Simulation summary

Task: estimate the PBEsol result for a (001)-oriented film of lithium iodide (ca. 15 Å thick, outermost lithium exchanged for sodium).
Answer: ionization energy 5.6 eV

Q: What does HSE06@PBE give for the (100) face of ordered Sn0.5Si0.5O2 in P-42_1m (6.8 Å thick)?
A: The ionization energy is 9.1 eV.

Task: estimate the HSE06 result for the (010) surface of SnPbSTe in Cm (6.6 Å film).
Answer: ionization energy 4.7 eV

Q: What does PBEsol give for the (110) face of MoHfN2O2 in C2/m (11.2 Å thick)?
A: The ionization energy is 6.0 eV.

Q: What does PBEsol give for the (100) face of HInO2 in Pmn2_1 (6.6 Å thick)?
A: The ionization energy is 6.8 eV.

Q: What does rev-vdW-DF2 give for a two-dimensional structure of BiSb5Te9 in Cm (2-layer)?
A: The ionization energy is 5.0 eV.

Q: What does PBE0@PBE give for the (11-20) surface of Cd2PI in P3m1 (4.3 Å film)?
A: The ionization energy is 6.5 eV.

Task: estimate the LDA result for a two-dimensional structure of In2PBr in Pmn2_1 (2-layer) (remark: doubtful: the k-points may have missed a band edge, or a crossing of bands).
Answer: ionization energy 5.8 eV

Q: What does PBE0@PBE give for the (100) face of ordered Mg0.5Zn0.5O in Pmn2_1 (5.0 Å thick)?
A: The ionization energy is 7.5 eV.

Q: What does LDA give for the (100) face of α-cristobalite silica in P4_12_12 (10.0 Å thick)?
A: The ionization energy is 7.8 eV.
In experiments on SiO2 (amorphous), the ionisation energy is 9.4 eV.

Task: estimate the PBE result for the (001) surface of CaMoO4 in I41/a (11.1 Å film).
Answer: ionization energy 7.1 eV

Task: estimate the PBE result for the (11-20) face of AlYScN3 in P3m1 (4.7 Å thick).
Answer: ionization energy 3.4 eV

Q: What does PBE+D3(BJ) give for a two-dimensional structure of Sn3S5Se in Cm (1L nanosheet) (remark: doubtful)?
A: The ionization energy is 6.2 eV.

Task: estimate the r²SCAN+rVV10 result for the (010) surface of PbSnTe2 in C2/m (9.2 Å film).
Answer: ionization energy 4.7 eV

Task: estimate the r²SCAN+D3(BJ) result for a two-dimensional structure of Ga2InSe3 in Cm (1L nanosheet) (remark: doubtful).
Answer: ionization energy 6.0 eV

Task: estimate the PBE result for a (110) film of KCl (about 9 Å thick, with Rb for the outermost K).
Answer: ionization energy 5.6 eV